Computed values

Formula	Symmetry	System	Functional	Remark	Result	measured
Sn$_3$Si$_7$	R3m	-	GFN1-xTB (tight binding)	-	shear modulus (Hill average) 27.36 GPa; Young's modulus (Hill average) 72.10 GPa; elastic constant C11 99.50 GPa; elastic constant C12 41.86 GPa; elastic constant C13 45.76 GPa; elastic constant C33 132.9 GPa	-
intermetallic MoAgGa₂	P4/mmm, No. 123	-	PBEsol	-	resistivity times mean free path, ρλ (in the basal plane) 11.52 10⁻¹⁶ Ω m²; resistivity times mean free path, ρλ (along c) 9.246 10⁻¹⁶ Ω m²; Poisson's ratio (Hill average) 0.328; longitudinal speed of sound in a polycrystal 5.014 km/s; transverse speed of sound in a polycrystal 2.539 km/s; elastic Debye temperature 342.7 K	-
MoRu$_3$	Pmm2	-	HSE06	-	theoretical band gap 0.0 eV	-
Zr4NiGe	I422	-	PBEsol	-	formation energy -0.5 eV per atom	-
NbWS$_4$	P2/m	-	HSE06	doubtful: it includes the strain energy of another functional's geometry	formation energy -0.8 eV per atom	-
BaIn$_2$	Imma	under biaxial strain of +1.5% in the (001) plane	r2SCAN	-	density of states within about 0.2 eV of the Fermi level 0.190 states/eV per atom; energy relative to the unstrained cell 2.821 meV/atom; mean in-plane stress, positive in tension 0.894 GPa	-
Na$_3$TaSe$_4$	I$\bar{4}$2m	-	r2SCAN	-	electron effective mass 1.08 electron masses	-
NiAlGe	F$\bar{4}$3m	+0.8% axial strain in the [110] direction	PBEsol	-	density of states within about 0.2 eV of the Fermi level 0.343 states/eV per atom; mean Fermi velocity 8.865 10⁵ m/s; energy relative to the unstrained cell 0.475 meV/atom; uniaxial stress, positive in tension 1.235 GPa	-
BaCaZnBi2	Cmc21	+1.5% biaxial strain in the (001) plane	vdW-DF3-opt2	without LO-TO splitting	highest zone-center phonon 213 cm⁻¹	-
WNiB	Cmcm	keeping the TaNiB lattice	HSE06	-	theoretical band gap 0.0 eV	-
Be2PN3	Cmc21	-	LDA	-	electron effective mass 0.56 electron masses	-
NiPt$_4$	C2/m	-	r2SCAN	-	volume 15 Å³ per atom	-
MgCu$_2$SiTe$_4$	I$\bar{4}$2m	-	PET-OMat-S (machine-learned potential)	without LO-TO splitting	highest zone-center phonon 347 cm⁻¹	-
Ta$_2$PtGa$_3$	R$\bar{3}$m	-	r²SCAN+SOC	-	density of states within about 0.2 eV of the Fermi level 0.372 states/eV per atom	-
1T-NbSe$_2$	P$\bar{3}$m1	+0.75% axial strain in the [1$\bar{1}$00] direction	GFN1-xTB (tight binding)	-	lowest optical phonon at the zone centre (negative if imaginary) 101.3 cm⁻¹	-
GeSi$_9$	R3m	-	GFN1-xTB (tight binding)	-	elastic constant C44 40.08 GPa; Poisson's ratio (Hill average) 0.271; Vickers hardness (empirical estimate) 6.774 GPa; longitudinal speed of sound in a polycrystal 7.660 km/s; transverse speed of sound in a polycrystal 4.292 km/s; elastic Debye temperature 506.1 K	-
AlB2-type ZrB$_2$	-	under +3% shear between [0001] and [1$\bar{1}$00]	PBEsol	-	density of states within about 0.2 eV of the Fermi level 0.108 states/eV per atom; Drude plasma energy (mean over directions) 4.464 eV; resistivity times mean free path, ρλ (mean over directions) 22.70 10⁻¹⁶ Ω m²; energy relative to the unstrained cell 7.475 meV/atom; shear stress 7.949 GPa	-
LiZrPtIn	F$\bar{4}$3m	-	MACE-MPA-0 (machine-learned potential)	-	volume 17 Å³ per atom	-
CdSiAs$_2$	P$\bar{4}$m2	-	LDA	-	formation energy 0.0 eV per atom	CdSiAs2 (I-42d): formation enthalpy = -74.5 kJ/mol
ZrGeS₃Se	Cmc2₁, No. 36	-	HSE06+D3(BJ)	-	electron effective mass 0.56 electron masses	-
LiAgAl$_2$Se$_4$	I$\bar{4}$2m	under +3.6% shear between [110] and [001]	r2SCAN	-	mean distance to the nearest neighbour 2.449 Å; shortest distance from Al to its first shell of neighbours 2.405 Å; longest distance from Al to its first shell of neighbours 2.419 Å	-
In$_3$Ga$_3$As$_4$Bi$_2$	P3m1	-	PBEsol	-	formation energy -0.1 eV per atom	-
YTiN$_2$	R$\bar{3}$m	-	HSE03	-	density of states within about 0.2 eV of the Fermi level 0.264 states/eV per atom; mean Fermi velocity 6.956 10⁵ m/s	-
SrCa$_4$Bi$_2$O$_2$	Pmm2	-	MACE-MPA-0 (machine-learned potential)	-	shear modulus (Hill average) 27.45 GPa; Young's modulus (Hill average) 68.43 GPa; highest zone-centre vibration of the computed cell 390.6 cm⁻¹; energy of mixing from Sr5Bi2O2 and Ca5Bi2O2 in the P4/mmm structure 5.629 meV/atom; Poisson's ratio (Hill average) 0.246; longitudinal speed of sound in a polycrystal 4.063 km/s	-